Calculated properties

r2SCAN on r2SCAN+rVV10 geometries gives an N atom (bonded to 2 C and Mo; 1.8 Å above the adsorbate-free surface's top heavy atom) of intact adsorbed Mo(NMe2)4 on amorphous Si3N4 with 4.3 NH2 and 4.3 NH per nm² (coverage 0.86 per nm²) (remark: one small patch, and a learned potential made the glass; the surface is metastable, as it has a lower form; partly dissociated, with a bond stretched by over 18%; a bond of the surface opens) a N Bader charge (ground state) of -1.21 e, a Bader charge on N in the core-hole state, including the charge of the hole of -1.17 e and an increase in the adsorbate's Bader electron population with the core hole (an overestimate of the charge transfer) of 0.13.